Compound & Symmetry & System & Theory & Remark & E$_{surf}$ [J m-2] \\
\hline
RbPbNb$_3$WO$_{12}$(10$\bar{1}$1) slab & R3m & - & r²SCAN & - & 0.62 \\
PbTi$_2$SnO$_6$(10$\bar{1}$0) slab & R3m & - & r²SCAN & - & 0.79 \\
zinc diselenite (ZnSe$_2$O$_5$) & Pbcn & (110) slab & r²SCAN+rVV10 & - & 0.55 \\
GaSiPSe(10$\bar{1}$7) slab & R3m & - & r²SCAN+rVV10 & may be polar & 0.74 \\
HgBe$_2$Te$_3$(310) slab & Imm2 & - & r²SCAN & - & 0.41 \\
phosphorus trifluoride (PF$_3$) & Pnma & (021) slab & r²SCAN+rVV10 & - & 0.07 \\
rock-salt PbSe & Fm-3m & (100) surface & r²SCAN+rVV10 & - & 0.38 \\
BiO2 & P42/mnm & (110) surface & r²SCAN & - & 0.22 \\
AgPb3 & P4/mmm & (102) surface & r²SCAN+rVV10 & - & 0.56 \\
BeSi$_6$C$_6$(0001) slab & P$\bar{3}$m1 & - & r²SCAN & - & 3.26 \\
CaPb$_4$Se$_5$(110) slab & P4/nmm & - & r²SCAN+rVV10 & - & 0.38 \\
BeTa$_2$SiO$_8$(310) slab & I$\bar{4}$m2 & - & r²SCAN & - & 1.29 \\